Calculated properties

We ran vdW-DF on the vacancy-ordered double perovskite PdRb₂Cl₆ (111) surface (22.7 Å thick film) (remark: doubtful: it includes the strain energy of another functional's geometry) and found that its specific surface energy is 0.21 J m-2.

We ran HSE06@PBE on the (110) surface of NbNO (I41md) (4.2 Å film) and found that its IP is 6.46 eV.

When Sc3InN4 (Pmmm) is calculated with LDA, the enthalpy of formation is -1.68 eV per atom.

We ran GGA-PBE on the LiInO (110) surface (P4/mmm) (4.1 Å thick film) and found that its DOS near EF (about ±0.2 eV) is 0.194 states/eV per atom.

We ran LDA on ordered W₀.₅Mo₀.₅S₁.₅Se₀.₅ (P3m1) and found that its calculated largest energy gap near the Fermi level is 0.740 eV and its calculated energy gap between occupied and unoccupied states is 0.740 eV.

When an ultrathin sheet of CaCl₂ (R-3m) (5-layer stack) is calculated with rev-vdW-DF2, the cleavage energy Ecl is 0.18 J m-2.

When the cubic Rb₂Se (110) surface (23.0 Å thick film) is calculated with PBE+D3, the IP is 3.37 eV.

When the β-Co (001) surface (19.1 Å thick film) is calculated with LDA, the DOS near EF (about ±0.2 eV) is 1.251 states/eV per atom, the spin polarization P close to the Fermi level is -67.92 % and the max. atomic spin moment ms is 1.757 Bohr magnetons.

We ran r²SCAN on the Nb₂CN (11-20) surface (P3m1) (6.5 Å thick film) and found that its work function is 3.71 eV.

We ran GGA-PBEsol on a slab cut parallel to the (100) plane of CoMnF₄ (thickness ≈ 10 Å, indexed as {110} in the underlying tetragonal cell) (remark: not the ground state) and found that its a is 3.243 Å, its unit-cell edge length b is 6.739 Å, its average nearest-neighbor distance is 2.014 Å and its separation of the outermost nuclei along the surface normal is 9.120 Å.

When the point defect Hf_Si× (site 1 of 2) in ordered Hf₀.₅Zr₀.₅SiO₄ (I-4m2) (36-site supercell) is calculated with HSE06@PBE, the calculated largest energy gap near the Fermi level is 6.891 eV and the calculated energy gap between occupied and unoccupied states is 6.891 eV.

We ran GGA-PBEsol on ordered Ga₀.₅In₁.₅O₃ (Pm) and found that its calculated electronic band gap is 0.84 eV.